Simulation summary

According to PBEsol (partly with r²SCAN force constants) + T-matrix and Boltzmann transport, Cr on Si's site in 3C-SiC (space group F-43m) (charge +2, no free-carrier scattering, 1e20 defects/cm³) (remark: the same calculation in r2SCAN missed its lab check on dopants that give free carriers; the defect's scattering is probably a little low; may not be converged in the phonon mesh; from a small supercell, whose images affect the defect strongly) has a lattice thermal conductivity at 300 K (with only the defect's force-constant change) of 321 W/(m K).